crystal; symmetry; experimental value; functional; result
Th3PaC4; Fmm2, orthorhombic; -; r2SCAN; "modulus of rigidity 69 GPa; Young's modulus 178 GPa"
AlTiTaO6; P42nm, tetragonal; -; Meep, on r2SCAN with the gap of HSE06; "extinction ratio of the wire-grid polariser at a wavelength of 193 nm 29.7 dB; optical transmission through the wire-grid polarizer (WGP) at 193 nm 29 %"
Cu2Se3; Fdd2, orthorhombic; -; r2SCAN+rVV10, from the optical spectrum; ħω_p (Drude) 2.80 eV
Tl2Hg4AlBr3Cl6; P1, triclinic; -; HSEsol; formation energy -0.95 eV/atom
LiSiSe(0001); P-3m1, trigonal; -; r2SCAN+rVV10; ionization potential 3.60 eV
zavaritskite (bismuth oxyfluoride); P4/nmm, tetragonal; density 9.21 g/cm³ (zavaritskite, from X-ray cell); r2SCAN+rVV10; "mass density 9.45 g/cc; energy relative to the most stable decomposition products -33 meV/atom; cohesive energy of the solid 4.11 eV/atom"
LiSrCu2Sb2; P-3m1, trigonal; -; phonons alone in r2SCAN, at 300 K; electron mean free path λ at 300 K (r2SCAN) 10.2 nm
Zr8Tc(201); C2/m, monoclinic; -; r2SCAN; surface energy σ 1.70 J/m2